orthorhombic Ca4PdN2 (calcium palladium nitride) [Cmcm], Ca-site La (La_Ca) (4-fold site), 1 out of 16
functional: HSE06
substitution energy: -1.14 eV

rhombohedral Hf2V3Rh intermetallic [R-3m], neutral vanadium vacancy defect (Va_V), vs. pure elements, 24 atoms/cell
functional: PET-OMat-S (machine-learned potential)
formation energy: 2.37 eV